DFT results

r2SCAN+rVV10 run on a-SiO2 with a surface OH coverage of 4.1 per nm², reaction O-[C4H12NSi]* + Hf(NMe2)4 → O-Hf(NMe2)3* + [C4H12NSi]NMe2 (Hf(NMe2)4 = tetrakis(dimethylamido)hafnium) at a full inhibitor layer of bis(dimethylamino)dimethylsilane (bound by SiMe2(NMe2)2 + H* → SiC4H12N* + C2H7N; 2.1 per nm²), less one molecule per cell,, 1.45 nm² supercell (remark: not checked against measurements; one patch of a glass that a learned potential made; the reference layer relaxed to a lower form; the slab has a lower form) finished: apparent barrier (transition state vs. separated reactants) = 0.68 eV, activation barrier from the adsorbed state = 1.44 eV, adsorbed-product state energy with respect to the isolated reactants = -0.87 eV, E(separated products) − E(separated reactants) = -0.36 eV
ωB97M-V//r2SCAN+rVV10 run on a-Al2O3 with a surface OH coverage of 7.2 per nm², reaction O-H* + AlMe2(OiPr) → O-AlMe(OiPr)* + CH4 (AlMe2(OiPr) = isopropoxodimethylaluminium) at a full inhibitor layer of aniline (bound by aniline + OH* → C6H6N* + H2O; 4.5 per nm²), less one molecule per cell,, 1.11 nm² supercell (remark: not checked against measurements; an unconfirmed saddle; one patch of a glass that a learned potential made; other bonds change too; the slab has a lower form) finished: apparent barrier (transition state vs. separated reactants) = -0.56 eV, activation barrier from the adsorbed state = 0.62 eV, change in transition-state energy on inhibition, inhibited minus uninhibited, most favourable site on each surface = 1.17 eV
r2SCAN+rVV10 run on bare ruthenium(0001), reaction Hf(OtBu)4 → C16H35HfO4* + H* (by C-H scission; Hf(OtBu)4 = tetrakis(tert-butoxo)hafnium) at a full inhibitor layer of trimethoxy(propyl)silane (bound by Si(nPr)(OMe)3 → SiC6H15O3* + ½ H2; 1.9 per nm²), less one molecule per cell,, 1.57 nm² supercell (remark: not checked against measurements) finished: apparent barrier (transition state vs. separated reactants) = -0.55 eV, activation barrier from the adsorbed state = 0.71 eV, change in transition-state energy on inhibition, inhibited minus uninhibited, most favourable site on each surface = 1.77 eV, adsorbed-product state energy with respect to the isolated reactants = -1.57 eV
optB88-vdW//r2SCAN+rVV10 run on amorphous Si3N4 surface with 4.3 NH2 nm⁻² and 4.3 NH nm⁻², reaction Mo(cht)(CO)3 → Mo(cht)(CO)2* + CO (Mo(cht)(CO)3 = tricarbonyl(cycloheptatriene)molybdenum) at a full inhibitor layer of acetylacetone (enol) (bound by Hacac + NH2* → C5H7O2* + NH3; 3.4 per nm²), 1.16 nm² supercell (remark: not checked against measurements; from a constrained structure, not a true saddle; its edge-sharing tetrahedra may be unusually reactive; one patch of a glass that a learned potential made; the slab has a lower form) finished: apparent barrier (transition state vs. separated reactants) = 5.53 eV, activation barrier from the adsorbed state = 6.34 eV, change in transition-state energy on inhibition, inhibited minus uninhibited, most favourable site on each surface = 5.07 eV
r2SCAN+rVV10 run on bare tungsten(110), reaction HfCp(NMe2)3 → Hf(C5H5)(NMe2)2* + NMe2* (HfCp(NMe2)3 = (cyclopentadienyl)tris(dimethylamido)hafnium) at a full inhibitor layer of hexanethiol (bound by HexSH → C6H13S* + ½ H2; 6.1 per nm²), less one molecule per cell,, 1.48 nm² supercell (remark: not checked against measurements; from a constrained structure, not a true saddle; the inhibitors move aside, over an unknown barrier; the reference layer relaxed to a lower form) finished: apparent barrier (transition state vs. separated reactants) = 8.05 eV, activation barrier from the adsorbed state = 8.82 eV, change in transition-state energy on inhibition, inhibited minus uninhibited, most favourable site on each surface = 11.02 eV